DFT results

compound  space group  system  theory  result
MnTaMoIr  F-43m  -  rVV10  density of states within about 0.4 eV of the Fermi level 0.774 states/eV per atom; spin polarisation near the Fermi level 48.83 %; largest spin moment on one atom 3.013 μB; magnetocrystalline anisotropy (positive for an easy axis) 0.000 meV/atom; magnetocrystalline anisotropy per volume (positive for an easy axis) 0.000 MJ/m³; orbital moment of the most magnetic element 0.091 μB
Ta2V2CrRh  Cm  -  HSE06 hybrid DFT  density of states within about 0.4 eV of the Fermi level 0.441 states/eV per atom
Sr3Ga2Se6  I4/mmm  -  vdW-DF  density of states within about 0.4 eV of the Fermi level 0.272 states/eV per atom
ZrTaGaC  P3m1  -  HSE06 hybrid DFT  density of states within about 0.4 eV of the Fermi level 0.254 states/eV per atom
SrCu4Sn2  I4/mcm  +2.4% biaxial strain in the (001) plane  AM05  density of states within about 0.4 eV of the Fermi level 0.310 states/eV per atom
Y4Co2Sn5  C2/m  ε_biax = -0.5% in the (010) plane  DFT (PBEsol)  density of states within about 0.4 eV of the Fermi level 0.654 states/eV per atom; energy relative to the unstrained cell 0.507 meV/atom; mean in-plane stress, positive in tension -0.770 GPa
Sb5GaP5As  Pmm2  -  r2SCAN meta-GGA  density of states within about 0.4 eV of the Fermi level 0.341 states/eV per atom
Ti3B2O  C2/m  -  HSE06 hybrid DFT  density of states within about 0.4 eV of the Fermi level 0.186 states/eV per atom